DFT results

Within revPBE, the (001) surface of Au in Im-3m (14.9 Å film) is found to have a density of states N(E) averaged over approximately E_F ± 0.2 eV of 0.283 states/eV per atom. Within DFT (PBE), the TiTaSiGe(100) surface in Pmn21 (5.2 Å thick film) is found to have a density of states N(E) averaged over approximately E_F ± 0.2 eV of 0.902 states/eV per atom. the hexagonal MoP(11-20) surface (6.5 Å thick film) was studied in DFT (PBEsol), where its density of states N(E) averaged over approximately E_F ± 0.2 eV equals 0.761 states/eV per atom. Within WC, the CoCuSi2(010) surface in Pmc21 (11.3 Å thick film) is found to have a density of states N(E) averaged over approximately E_F ± 0.2 eV of 0.481 states/eV per atom.